Q: What does rev-vdW-DF2 give for the band of the skeletal bend at CH bonded to two C and Hf (mixed with the bend of CH bonded to two C and Hf; the higher in wavenumber of 2 such; 3 modes per cell) at the reacting site after the step O-Hf(C5H5)2Cl* + H2O → O-Hf(C5H5)2(OH)* + HCl (earlier: HfCp2Cl2 binds at O-H and loses Cl as HCl) on (101) surface of α-cristobalite SiO2 with 4.9 Q³ silanols/nm² (1.6 nm² cell) (remark: not checked against measurements; the product may have lower forms)?
A: The out-of-plane IR intensity per cell is 1.1 km/mol.

Task: estimate the r2SCAN+rVV10 result for the band of the antisymmetric Si-H stretch of SiH3 bonded to C (mixed with the antisymmetric Si-H stretch of SiH3 bonded to Si; one mode per cell) at the reacting site after the step Si2H6(g) → SiH3* + SiH3* (at the two atoms of one dimer (bare Si and bare C)) on otherwise H-covered Si(001)-2×1 (2.4 nm² cell) (remark: not checked against measurements; the product may have lower forms).
Answer: out-of-plane IR intensity per cell 0.1 km/mol

Q: What does PBEsol give for the band of the scissor of NH2 bonded to Hf and Si (3 modes per cell) at the reacting site after the step N-H* + HfCl4 → N-HfCl3* + HCl on β-Si3N4(0001) with 6.0 NH2 and 6.0 NH per nm² (1.5 nm² cell) (remark: not checked against measurements; the product may have lower forms)?
A: The out-of-plane IR intensity per cell is 27 km/mol.